Computed values

HSE06-D3(BJ)//r2SCAN+rVV10 with a ωB97M-V cluster correction predicts that the reaction O-SiH(NMe2)2* + NH3 → O-Si(NH2)(NMe2)2* + H2 (co-reactant's ligand exchange; following O-H* + SiH(NMe2)3 → O-SiH(NMe2)2* + HNMe2; the grafted Si is bonded to one O of the surface) on OH-terminated α-cristobalite SiO₂(101) with 4.9 OH nm⁻² as single silanols (calculated in a cell of 1.63 square nanometers) (remark: not checked against measurements) has an energy change on reactant adsorption (adsorbed minus separated) of -0.64 eV, a ΔE_rxn (separated reactants → separated products) of -0.59 eV and an E(adsorbed products before desorption) − E(separated reactants) of -0.20 eV. harmonic transition-state theory on RPBE//rev-vdW-DF2 gives the reaction RhF5* → RhF4* + F* on Si-terminated MnP-type RhSi(011) (axes b < a < c) precovered with 7.6 F per nm² (1.58 nm² of surface per periodic cell) (remark: the surface itself rearranges; an adsorbed state may be short-lived; the layer rearranges into a higher form than its reference, and a lower one may exist; the search may have missed a lower arrangement of the layer) a log10 of the site-normalized backward rate constant in s⁻¹ at unit coverages, 300 °C of -15.7.